* TlEuMo2O8 in P4/nnc, (201) facet, terminated by O (out of Mo2O2), with O, a half-occupied layer of Mo2O2, O, O, TlEu, O, O, O, Mo2O (out of Mo2O2) and O beneath: DFT-r2SCAN surface energy 0.41 J/m2
* FeB2 in Pnma, (010) surface, ending in B over Fe: DFT-r2SCAN surface energy 3.93 J/m2
* CeRu2Si2 in I4/mmm, (101) facet, Si-terminated, with Ru beneath: DFT-r2SCAN surface energy 2.23 J/m2
* ScB4 in P4/mbm, (100) facet, ScB-terminated, with B beneath: DFT-r2SCAN surface energy 2.55 J/m2
* Sc2CrC3 in Pbam, (100) facet, terminated by Sc (out of ScC), with Cr, C, C (out of ScC), C, 2 Sc, C and ScC beneath: DFT-r2SCAN surface energy 2.16 J/m2
* Sc2Nb in C2/m, (100) surface, ending in Sc over ScNb: DFT-r2SCAN surface energy 1.61 J/m2
* La3BiO7 in Cmcm, (110) facet, terminated by a half-occupied layer of La2Bi2, with 3 O beneath: DFT-r2SCAN surface energy 1.12 J/m2
* MgCdZn2O4 in I-42m, (102) facet, O-terminated, with MgCdZn2O2 beneath: DFT-r2SCAN surface energy 1.14 J/m2
* Ca2FeReO6 in P21/c, (10-1) surface, ending in half a plane of O over half a plane of O, O, Ca2FeRe, O, 2 O, 2 O and O: DFT-r2SCAN surface energy 1.07 J/m2
* BiZn2VO6 in P-1, (010) facet, ZnO-terminated, with O beneath: DFT-r2SCAN surface energy 0.61 J/m2
* phenacite-type Ge3N4, (11-20) facet, terminated by a half-occupied layer of N, with Ge beneath: DFT-r2SCAN surface energy 1.62 J/m2
* K3Os(SO2)(CN)4·H2O in P-1, (010) facet, ONH-terminated, with H beneath: r²SCAN+rVV10 surface energy 0.24 J/m2
* LiSrSb in Pnma, (100) facet, terminated by a half-occupied layer of Sr, with Li, Sb, Sb, Li, 2 Sr and Li beneath: r²SCAN+rVV10 (remark: The ionisation energy lies outside the usual range, so it may be wrong) surface energy 0.83 J/m2
* Pb3SnTe4 in Pm-3m, (110) facet, terminated by a half-occupied layer of Pb2Te2, with PbSnTe2 beneath: r²SCAN+rVV10 surface energy 0.42 J/m2
* tetragonal PbTiO3, (100) facet, terminated by a half-occupied layer of PbO, with TiO2 beneath: DFT-r2SCAN surface energy 0.82 J/m2
* C2H8Cl2CuN4 in C2/c, (001) facet, NCl-terminated, with Cu beneath: r²SCAN+rVV10 surface energy 0.25 J/m2
* ThTi2O6 in C2/c, (111) facet, O-terminated, with O and TiO2 beneath: DFT-r2SCAN surface energy 0.91 J/m2
* HfNb5C4 in C2/m, (20-1) surface, ending in half a plane of Nb over Nb and 2 C: DFT-r2SCAN surface energy 3.18 J/m2
* SrCuTeF in P4/nmm, (102) facet, CuF-terminated, with Te beneath: DFT-r2SCAN surface energy 0.37 J/m2
* Chevrel-phase KMo6S8, (11-20) facet, S-terminated, with MoS beneath: DFT-r2SCAN surface energy 0.47 J/m2
* maslovite (BiPtTe), (100) facet, BiTe-terminated, with 2 Pt beneath: r²SCAN+rVV10 surface energy 0.63 J/m2
* B2 ScAl, (111) facet, terminated by a half-occupied layer of Al, with Sc beneath: DFT-r2SCAN surface energy 1.57 J/m2
* thortveitite-type Ni2As2O7, (111) facet, O-terminated, with O and Ni beneath: r²SCAN+U surface energy 0.75 J/m2
* Sr3In2O6 in I4/mmm, (103) facet, Sr-terminated, with 2 O beneath: DFT-r2SCAN surface energy 1.00 J/m2
* Cd4Te3S in Pmn21, (010) facet, Cd2Te2-terminated, with CdS beneath: r²SCAN+rVV10 surface energy 0.36 J/m2
* KNaThF6 in P-3, (10-10) facet, terminated by a half-occupied layer of Na, with F beneath: DFT-r2SCAN surface energy 0.45 J/m2
* ZrNbCo2 in P21/m, (10-1) facet, Co-terminated, with Zr beneath: DFT-r2SCAN surface energy 2.25 J/m2
* Nb4SiTe4 in Pbam, (010) facet, Te-terminated, with Te and Nb beneath: r²SCAN+rVV10 surface energy 0.15 J/m2
* Ba2MnO3 in C2/c, (10-1) facet, BaMn-terminated, with BaO2 beneath: r²SCAN+U surface energy 0.63 J/m2
* Y2CuGa2 in C2/m, (100) facet, terminated by Ga (out of YGa), with Y (out of YGa) and Ga beneath: DFT-r2SCAN surface energy 1.48 J/m2
* MnFe3 in P63/mmc, (10-10) surface, ending in MnFe over 2 Fe: DFT-r2SCAN surface energy 1.93 J/m2
* AgRuO4 in I41/a, (101) surface, ending in Ag over O: DFT-r2SCAN surface energy 0.36 J/m2